Crystal & Space group & Case & Functional & Result \\
\hline
Ca$_{2}$TiRuO$_{6}$ & P4/mmm, no. 123 & - & GGA-PBE & density 4.579 g/cm³; mean distance to the nearest neighbour 2.088 Å; lattice constant a 3.877 Å; lattice constant c 7.843 Å; mean distance from the Ca site to its 12 nearest neighbours 2.752 Å \\
PtV$_{2}$Nb$_{2}$O$_{9}$ & Cmc2$_{1}$, no. 36 & - & r²SCAN & largest spin moment on one atom 1.810 μB \\
WMo$_{3}$S$_{3}$Se$_{5}$ & P3m1, no. 156 & - & PBE+D3(BJ) & calculated band gap 0.33 eV \\
WTiC & Pna2$_{1}$, no. 33 & +0.75% biaxial strain in the (001) plane & GGA-PBE & longest distance from W to its first shell of neighbours 2.135 Å; strain normal to the (001) plane -0.554 % \\